Calculated properties

Within transition-state theory on r²SCAN+rVV10, the reaction C2H5* + H2O → C2H6O + H* at a full inhibitor layer of iodoethane (bound by EtI → C2H5* + I*; 1.7 per nm²) on amorphous HfO2 with 6.7 OH per nm² (1.19 nm² cell, gas at 10 Pa) (remark: this method missed its lab check on layers' densities and losses; one patch of a glass that a learned potential made; other bonds change too) is found to have an activation energy from the local Arrhenius slope for gaseous product desorption at 250 °C of 0.96 eV, a log10 of the pre-exponential factor for product desorption in s⁻¹ at 250 °C of 17.4 and a log10 of the rate coefficient for desorption of the gaseous product in s⁻¹ at 250 °C of 8.1. The reaction O-[C5H10F3Si]* + HfCl4 → O-HfCl3* + [C5H10F3Si]Cl at a full inhibitor layer of (dimethylamino)dimethyl(3,3,3-trifluoropropyl)silane (bound by SiMe2(C2H4CF3)(NMe2) + H* → SiC5H10F3* + C2H7N; 2.1 per nm²) on non-crystalline SiO$_2$ with 4.1 surface OH groups per square nanometer (surface cell area 1.45 nm², p = 10 Pa) was studied in transition-state theory on HSE06-D3(BJ)//r²SCAN+rVV10 (remark: not checked against measurements; one patch of a glass that a learned potential made; the slab has a lower form; with estimated vibrations), where its log10 of the site-normalised net rate (s⁻¹) at 150 °C, parallel reactions not considered equals -17.4, its log10 of the site-normalised net rate (s⁻¹) at 250 °C, parallel reactions not considered equals -14.1 and its log10 of the site-normalised net rate (s⁻¹) at 350 °C, parallel reactions not considered equals -11.9.